First-principles data

Q: What does HSE06 hybrid DFT give for AgInTe₂O₈ in C2/m, #12?
A: The average of the 4 shortest interatomic distances from the Te site is 1.810 Å.